Calculated properties

gas-phase electron-impact dissociative ionization AsH(CF₃) + e⁻ → As(CF₃)⁺ (rearranged) + H + 2e⁻ by ωB97M-V//ωB97X-D3(BJ) (remark: not checked against measurements) => 0 K thermochemical threshold energy 11.50 eV
alpha-quartz SiO₂, Sn_Si, M_tot = 0 μ_B at q = 0, M_tot = 1 μ_B at q = -1 by HISS (remark: the same atoms are lower as another defect; one vibration describes it poorly; such barriers missed their lab check, and real ones can be far lower) => classical activation energy for electron capture at charge 0, from the CC diagram 0.00 eV, electron capture barrier from Marcus theory (initial charge state 0) 0.00 eV
amorphous Ga-Zn mixed oxide with a molar Ga-to-Zn ratio of 1:1, O atom (bonded to 1 Ga and 3 Zn; to 1 Ga and 2 Zn without the defect; 3.30 Å from the defect) at interstitial H (charge +1; as a hydroxyl; nearest metals Ga at 2.4 Å, Ga at 2.4 Å, Ga at 2.9 Å, Ga at 3.1 Å and Ga at 3.7 Å) by LAK on r²SCAN geometries (remark: such values missed their lab check; a learned potential made the glass; the sign means little, as η is near 1) => oxygen-17 quadrupolar coupling C_Q -2.83 MHz
ZnO (P63mc) with Sn on 2.78% of the Zn sites (1.2×10²¹ cm⁻³), periodic array of neutral dopants, at the undoped r2SCAN lattice, no spin-orbit coupling by TASK on r²SCAN geometries (remark: not checked against measurements) => calculated undoped band-gap energy Eg0 2.069 eV, energy separation of filled and empty bands in the doped crystal at the calculated k-points 0.994 eV
the aqueous equilibrium [SnCl(H2O)3]⁺ + Cl⁻ ⇌ [SnCl2(H2O)2] + H2O by r²SCAN-D4/SMD//B3LYP-D4 with 12 explicit outer waters (remark: the same calculation in ωB97M-V/SMD missed its lab check; the method's mean absolute error on like measurements is 1.9 log units) => common logarithm of the equilibrium binding constant at 25 °C -2.5
Si(110), with one H on each top Si atom, etch step (*Si)SiF3 + H2O(g) → *SiH + SiF3(OH)(g) (H2O breaking the last Si-Si back bond; once the site has reacted with 2 HF), 1.25 nm² cell by HSE06-D3(BJ)//r²SCAN+rVV10 (remark: its k-points omit Γ, so the gap may be too wide; may include the relief of strain in an etched pit) => calculated electronic gap of the thin product slab (surface states included, no gas-phase products present) 2.55 eV, slab HOMO energy vs. vacuum after reaction, with any gas-phase product removed -5.59 eV, bottom of the slab's unoccupied states relative to vacuum at the end of the step, with any evolved gas removed -3.03 eV
a single Mo adatom on Co(0001) with Zn in a quarter of its top layer by RPBE (remark: the added element's arrangement is assumed) => shortest adatom–Co bond length at the global-minimum site 2.24 Å, zad − z_top(clean) at the lowest-energy site 1.27 Å, net Bader charge at the lowest-energy adsorption site 0.32 e, absolute Hirshfeld spin moment of the adatom at its most stable site 0.72 μB
hexagonal RhTe (space group P6₃/mmc) by GGA-PBEsol (remark: not checked against measurements) => λep 0.594, a-axis transport EPC constant 0.588, λtr,c 0.795, Allen-Dynes logarithmic average phonon frequency 11.3 meV
amorphous In-Zn oxide (In:Zn = 1:3), Zn atom (bonded to 4 O at 1.92 to 2.03 Å) (the higher in coupling of 2 such), defect-free, quenched sample 3 by LAK on r²SCAN geometries (remark: such values missed their lab check; a learned potential made the glass) => ⁶⁷Zn NMR quadrupolar coupling parameter C_Q 22.6 MHz
cubic OsAl (space group Pm-3m), bound H–vacancy pair, with the vacancy on the Os site,, H with 1 Os and 4 Al neighbors by r2SCAN meta-GGA => smallest ħω of the three localized H modes in a rigid host lattice 85 meV, H vibrational energy ħω (middle of three modes, frozen host lattice) 85 meV, vibrational quantum hν of H in a rigid host (stiffest of three modes) 231 meV
HBr adsorbate on a fluorinated m-ZrO₂(-111) slab, 18.0 F atoms/nm², molecular adsorption, coverage 0.75 nm⁻² by r²SCAN+rVV10 (remark: the surface is metastable, as it has a lower form) => q_ads (Bader, net) 0.07 e, vacuum level shift ΔE_vac due to adsorption -0.28 eV
iron-doped Hf₀.₅Zr₀.₅O₂ in the polar Pca2_1 phase, Fe on 6.25% of cation sites with compensating V_O on 1.56% of O sites, all stresses relaxed to zero, one SQS model Hf₁₅Zr₁₅Fe₂O₆₃, homogeneous (not domain-wall) switching with polar and spacer layers swapped by r²SCAN+rVV10 => anion switching displacement relative to the cations (mean) 0.533 Å, average effective charge carried by an anion during switching -1.95 e